Computed values

[r2SCAN+rVV10 with HSE06 band edges] Fm-3m cesium tellurium bromide (111)/I4/mmm bismuth oxyselenide (101) heterostructure: CBM of Cs₂TeBr₆ relative to Bi₂O₂Se = 0.20 eV
[HSE06] Ba₂TiO₃F (space group P4/nmm): computed direct gap E_g^dir = 1.70 eV